DFT results

crystal; symmetry; case; functional; remark; surface formation energy [J m⁻²]
Mo5Al13 (20-3); C2/m, #12; -; DFT (r2SCAN); -; 2.00
Ba4Ca8H21F3; P321; (11-20) surface; DFT (r2SCAN); -; 0.54
cubic pyrochlore Tm2Ge2O7 (110); -; -; DFT (r2SCAN); may be polar; 1.79
Mg9Zn3GeSe13 (11-20); R3, #146; -; DFT (r2SCAN); -; 0.50
ScZrPd (001); P4/nmm, #129; -; DFT (r2SCAN); -; 1.09
half-Heusler MgCuSb; F-43m; (110) surface; DFT (r2SCAN); -; 0.83
Pd2CuAl; Fm-3m; (111) surface; DFT (r2SCAN); -; 1.73
La6PtGa2 (0001); P-62m, #189; -; DFT (r2SCAN); -; 0.89